* Cl_O in low-density a-InGaZnO<sub>4</sub> (5.24 g/cm³), oxygen site, original nearest neighbors: Ga 1.82 Å, Zn 1.90 Å, In 2.11 Å: r²SCAN (remark: a learned potential made the glass; not checked against measurements; one site in one model; in a larger cell the conduction band may take its electrons; the ion has left its site, so it's more like an interstitial near a neutral vacancy) E<sub>c</sub> − ε(-1/+1) -0.38 eV